ZrSiO4 in I41/amd, Y on Zr's site next to a vacancy of O, in its lowest form at each charge
functional: DFT-HSE06
remark: not checked against measurements
P_min (q = +1, EF at VBM), lowest principal value of the elastic dipole tensor Pij (P > 0 for expansion): 4.8 eV
intermediate principal double-force moment of the defect (elastic dipole, positive = expansive), charge +1, Fermi level at the top of the valence band: 10.9 eV
most positive principal value of the elastic dipole tensor for charge state +1, Fermi level pinned at the VBM (positive for an expansive defect): 19.3 eV

HfSiO4 in I41/amd, Y_Hf, charge 0, spin 1/2, about C1 symmetry, nucleus: Y with 8 O at 2.21 to 2.39 Å, part of the defect, 4.8 Å from the atom with the most spin
functional: DD-PBE0 on HSE06 geometries
remark: the defect's images may have set the spin's place
spin density integrated over the atom's Voronoi cell: 0.002 electrons